DFT results

Within rMS-RPBEl, a neutral Ti-on-Pd antisite (next to 8 Pd and 4 Ti) in TiPd6In in P4/mmm (32-atom cell) is found to have a density of states within about 0.4 eV of the Fermi level of 0.433 states/eV per atom.

Within N12, the Sr$_2$ZnPBi(010) surface in P2$_1$/m (8.9 Å film) is found to have a surface energy of 0.68 J/m2.

the Sc$_3$Pt$_2$Sn$_3$(10$\bar{1}$0) surface in P$\bar{6}$2m (6.4 Å film) was studied in PET-OMat-S (machine-learned potential), where its surface energy equals 1.28 J/m2.

Within OFR2, a Fe atom occupying a Ni lattice site (site 3 of 4) in Pt$_3$Ni$_4$ in R3m (25% Fe) is found to have a density of states within about 0.4 eV of the Fermi level of 1.109 states/eV per atom, a spin polarisation near the Fermi level of -50.09 %, a net spin moment of the cell of 5.756 μB and a largest spin moment on one atom of 2.842 μB.

Within r2SCAN, Ti$_7$WC$_6$N$_2$ in Pm is found to have a lattice constant a of 5.270 Å, a lattice constant b of 3.045 Å and a lattice constant c of 10.10 Å.

Within rVV10, a 2D slab of 1T''-vanadium(IV) telluride (1 layer) is found to have a mean distance to the nearest neighbour of 2.735 Å, a height between the outermost atoms of 3.459 Å, a lattice constant a of 3.688 Å and a lattice constant b of 19.15 Å.

A neutral Ru-on-Al antisite in Y3RuAl3Sn2 in P31m (27-atom cell) was studied in r2SCAN, where its density of states within about 0.4 eV of the Fermi level equals 0.408 states/eV per atom.

the Sc$_2$ZrAl$_6$(10$\bar{1}$0) surface in P6/mmm (13.3 Å film) was studied in PBEsol, where its density of states within about 0.2 eV of the Fermi level equals 0.475 states/eV per atom.